Simulation summary

compound; space group; case; method; remark; result
Y2O3; -; Ni diffusing interstitially, bixbyite, net charge 0; r2SCAN; this method missed its lab check; migration energy Em for 3D transport 1.58 eV
CdTe; -; Ta diffusing interstitially, doubly positive, unpaired electrons: 3; r2SCAN; "The search reached its limit of time before it had tried every likely hop, so a lower path is likelier than usual; If the spin changes on the way, to 1 unpaired electrons, the barrier in r2SCAN could be as low as 0.87 eV"; migration barrier for 3D percolation 0.98 eV
C; Fd-3m; Ge migration by the interstitial mechanism, diamond-cubic, charge 0, unpaired electrons: 2; HSE06; "If the spin changes on the way, to 0 unpaired electrons, the barrier in r2SCAN could be as low as 7.22 eV, or lower if opposite spins part; If the spin changes on the way, to 0 unpaired electrons, the barrier in HSE06 could be as low as 7.20 eV, or lower if opposite spins part"; migration barrier for 3D percolation 7.91 eV
HfO2; P21/c; Li diffusing interstitially, monoclinic, singly positive; HSE06; -; migration barrier within the (1 0 0) plane 1.20 eV
MgHfO3; R3c; O migration by the vacancy mechanism, charge: -2, path: the easiest; r²SCAN on a learned potential's paths; -; migration energy 0.88 eV
Y2BiO2; I4/mmm; O vacancy (V_O) diffusion, path: the easiest; r²SCAN on a learned potential's paths; -; migration energy 0.92 eV
In2O3; -; vacancy-mediated Be diffusion on the In sublattice, bixbyite, net charge -4; RPA+ on r²SCAN's orbitals; "The guest and the vacancy have formal charges of one sign, so they may repel, and be kept together only by the definition; this method missed its lab check"; migration energy Em for 3D transport 1.98 eV
Al2O3; C2/m; Ga diffusing interstitially, θ-phase, triply positive; r2SCAN; -; "migration energy (Em) parallel to [0 1 0] 0.69 eV; activation barrier for migration along the (1 0 0) plane (upper bound) 1.32 eV; upper-bound estimate of the three-dimensional migration energy barrier 1.41 eV"
SiC; P63mc; Co migration by the interstitial mechanism, 4H, charge +1, unpaired electrons: 2; HSE06; -; migration barrier within the (0 0 1) plane 2.21 eV
AlAs; F-43m; W migration by the interstitial mechanism, zinc-blende, charge 0; HSE06; "At the highest saddle the closed shell isn't the lowest electronic state; If the spin changes on the way, to 2 unpaired electrons, the barrier in r2SCAN could be as low as 2.65 eV"; migration barrier for 3D percolation 2.98 eV
GaN; -; O diffusing interstitially, net charge 0; HSE06; -; migration barrier within the (0 0 1) plane 2.19 eV
La2O3; P-3m1; vacancy-mediated Sc diffusion on the La sublattice, hexagonal, triply negative; r2SCAN; -; "migration barrier within the (0 0 1) plane 1.73 eV; max. ETS over solute jumps 1.64 eV; upper-bound estimate of the three-dimensional migration energy barrier 1.88 eV"